Computed values

a mean-field microkinetic model on rev-vdW-DF2 (worse than guessing on published processes) run on thermal ALD of TaN from TaBr5 followed by NH3 on the N-terminated ε-TaN(10-11) surface, doses: 10 Pa for 2 s then 100 Pa for 10 s, with 5 s purges (remark: this model missed its lab check; the model lacks some of a nitride's states, so a lack of growth may be false; no growth of TaN; that may be false, as this functional puts deposition too far uphill; the amount may depend on the film's assumed reach) finished: net N GPC at 400 °C = -0.087 atoms/nm², net Ta GPC at 400 °C = -0.087 atoms/nm²